[DFT-r2SCAN] ScP/Ge(001) Schottky junction: interfacial energy = 0.99 J m-2
[r2SCAN with HSE06 band edges] Y3Au2 on SiGe(001) (remark: this method failed its lab check): ΦBn = 0.44 eV, ΦBp = 0.60 eV
[DFT-r2SCAN] GaN–a-Ga0.8Si0.2O1.37N0.15 interface (remark: a learned potential made the glass): dielectric film density = 4.285 g/cm^3, high-frequency dielectric constant of the insulator = 3.164
[DFT-r2SCAN] amorphous Ga0.6Al0.4O1.5 on 3C-SiC (remark: a learned potential made the glass; this method failed its lab check): dielectric film density = 4.226 g/cm^3, high-frequency dielectric constant of the insulator = 3.096
[r2SCAN+rVV10] P31c Si3N4(10-10) on Fm-3m Al(110), which rearranged (remark: an idealized interface; this method failed its lab check): inverse areal capacitance of the interface with ions held fixed = 0.0 m²/F, extra SiO₂-equivalent thickness with electronic screening only = 0.0 Å
[r2SCAN+rVV10] DyCl3(001) (Cmcm) on a BiSe2(10-1) (C2/m) substrate: work of separation = 0.22 J m-2, shortest interatomic distance across the interface = 3.21 Å, interface dipole = 0.22 eV
[r2SCAN+rVV10] VN(100) (Fm-3m) on a TiO2(110) (P4_2/mnm) substrate (remark: this method failed a lab check: work of separation): work of separation = 1.01 J m-2
[r2SCAN+rVV10] ZrN(100) (Fm-3m) on a ScB12(100) (Fm-3m) substrate: work of separation = 2.65 J m-2, shortest interatomic distance across the interface = 1.57 Å, Φ(film) − Φ(substrate) = -2.90 eV